First-principles data

LDA predicts that a B dopant on a C site (B_C) (site 6 of 6) in GeSi5C6 (#156) (1 in 24) (remark: doubtful: it includes the strain energy of another functional's geometry) has a substitution energy of 1.62 eV.
revTPSS predicts that a Nb dopant on a vanadium site (Nb_V) in zirconium titanium vanadium carbide ZrTi2VC4 (#47) (1 in 4) (remark: doubtful: it includes the strain energy of another functional's geometry) has a substitution energy of -0.55 eV.
r2SCAN+rVV10 predicts that an In dopant on a Sn site (In_Sn) in tin platinum selenide SnPtSe4 (#10) (1 in 4) (remark: doubtful: it includes the strain energy of another functional's geometry) has a substitution energy of 0.21 eV.
PBE predicts that a W dopant on a Ta site (W_Ta) in vanadium tantalum carbide VTaC2 (#166) (1 in 7) has a substitution energy of 1.49 eV.
PBE gives a Ge dopant on an Al site (Ge_Al) (site 2 of 2) in D022 niobium trialuminide (1 in 27) (remark: doubtful: it includes the strain energy of another functional's geometry) a substitution energy of 0.64 eV.
PBE predicts that a P dopant on a C site (P_C) in CSi7 (#38) (1 in 4) (remark: doubtful: it includes the strain energy of another functional's geometry) has a substitution energy of -1.92 eV.
LDA gives a Pb dopant on a Na site (Pb_Na) in sodium lithium tantalum oxide NaLiTa2O6 (#146) (1 in 4) (remark: doubtful: it includes the strain energy of another functional's geometry) a substitution energy of 3.27 eV.
PET-OMat-S+D3(BJ) (machine-learned potential) gives a Pb dopant on an Al site (Pb_Al) (site 1 of 2) in indium aluminum arsenide InAl2As3 (#156) (under -1% of biaxial strain in the (0001) plane ({111} on the underlying cubic axes), 1 in 8) a substitution energy of 1.69 eV.
r²SCAN predicts that a Bi dopant on a Ge site (Bi_Ge) in GeSi2O6 (#5) (1 in 4) (remark: doubtful: it includes the strain energy of another functional's geometry) has a substitution energy of 4.04 eV.
r²SCAN predicts that N substituting for S (next to 5 Zr) in HfZr3Si4S4 (I4mm) (1 in 8) (remark: doubtful) has a substitution energy of 1.87 eV.
PBE predicts that a Br dopant on a Te site (Br_Te) (site 2 of 3) in a sheet of Bi2Sb2Se3Te3 (1 in 6) (remark: doubtful: it includes the strain energy of another functional's geometry) has a substitution energy of -0.31 eV.
LDA predicts that a Ge dopant on a N site (Ge_N) (site 1 of 2) in scandium indium nitride Sc2InN3 (#71) (1 in 15) (remark: doubtful: it includes the strain energy of another functional's geometry) has a substitution energy of 6.26 eV.
SevenNet-0 (machine-learned potential) predicts that an O dopant on a N site (O_N) (next to 3 Sn) in Sn3Ge3N8 (#146) (1 in 16) has a substitution energy of -2.85 eV.
r²SCAN gives a Se dopant on a Cl site (Se_Cl) in monoclinic KO3Cl (#11) (1 in 8) a substitution energy of -1.48 eV.
PBEsol predicts that a P dopant on an O site (P_O) (site 2 of 6) in magnesium cadmium zinc oxide MgCdZn6O8 (#8) (1 in 16) has a substitution energy of 4.48 eV.
r²SCAN predicts that an As dopant on a Se site (As_Se) in Sb4SeS5 (#11) (1 in 4) (remark: doubtful: it includes the strain energy of another functional's geometry) has a substitution energy of 1.57 eV.
SevenNet-0 (machine-learned potential) predicts that a vanadium dopant on a Ta site in TaWS3Te (#156) (1 in 4) (remark: doubtful: it includes the strain energy of another functional's geometry) has a substitution energy of 0.89 eV.
r²SCAN predicts that an I dopant on a Se site (I_Se) (site 4 of 4) in Cd7HgSe6Te2 (#38) (1 in 12) has a substitution energy of 0.89 eV.
PET-OMAD-S (machine-learned potential) gives a Cl dopant on a Se site (Cl_Se) in ZnGeCSe (#160) (1 in 7) a substitution energy of -0.71 eV.
PBE gives a C dopant on a Ge site (C_Ge) (site 1 of 2) in Ge2STe (#8) (1 in 18) (remark: doubtful: it includes the strain energy of another functional's geometry) a substitution energy of 4.16 eV.
PBEsol predicts that a F dopant on an O site (F_O) (4-fold site) in m-hafnium oxide (1 in 16) has a substitution energy of 2.23 eV.
rVV10 predicts that an In dopant on a Ge site (In_Ge) (site 2 of 3) in Ge3Bi2Te6 (#8) (1 in 9) has a substitution energy of -0.34 eV.
revPBE predicts that a P dopant on a Ge site (P_Ge) in zinc-blende SiGe (1 in 16) (remark: doubtful: it includes the strain energy of another functional's geometry) has a substitution energy of 0.59 eV.
PBEsol predicts that a Mg dopant on a Li site (Mg_Li) in gamma-lithium aluminate (1 in 8) has a substitution energy of 1.82 eV.
r²SCAN predicts that Ge substituting for Si (next to 2 Ni and 4 Pt) in Pt3NiSi4 (Pm) (1 in 16) (remark: doubtful: it includes the strain energy of another functional's geometry) has a substitution energy of 0.53 eV.
PBEsol gives a Si dopant on an Al site (Si_Al) (site 3 of 5) in AgAl4 intermetallic (#187) (1 in 32) a substitution energy of 0.29 eV.
PBE gives a P dopant on a Ge site (P_Ge) (next to 3 Ge and 1 Si) in Ge3Si (#10) (1 in 24) a substitution energy of 0.29 eV.
SevenNet-0 (machine-learned potential) gives a Te dopant on a Se site (Te_Se) (site 3 of 4) in MgZn4SSe4 (#8) (1 in 12) a substitution energy of 0.94 eV.
SevenNet-0+D3(BJ) (machine-learned potential) predicts that an I dopant on a Se site (I_Se) (site 2 of 2) in Zn2SSe (#156) (1 in 8) has a substitution energy of 0.37 eV.
PBEsol predicts that a N dopant on a C site (N_C) (site 2 of 4) in NbSi3C4 (#156) (1 in 16) has a substitution energy of -2.38 eV.
r²SCAN gives a Sb dopant on a Te site (Sb_Te) (site 3 of 5) in magnesium beryllium cadmium telluride Mg2BeCd2Te5 (#8) (1 in 15) a substitution energy of 2.33 eV.
r²SCAN gives a Si dopant on a Ga site (Si_Ga) (site 1 of 3) in gallium aluminum arsenide Ga3Al2As5 (#8) (1 in 9) (remark: doubtful) a substitution energy of 1.70 eV.